Computed values

Crystal & Symmetry & System & Theory & Remark & Ionization potential (IP) [eV] \\
\hline
Ga8Se7S & Cm & 2D sheet, N = 2 layers & DFT-LDA & doubtful & 5.7 \\
(100)-oriented TiWO4 surface & Imm2 & 4.0 Å thick film & revPBE & - & 4.1 \\
(001)-oriented rock salt ScN surface & Fm-3m & 6.8 Å thick film & LAK & - & 3.8 \\
InSe & R3m & 2D sheet, 1-layer slab & DFT-LDA & - & 6.2 \\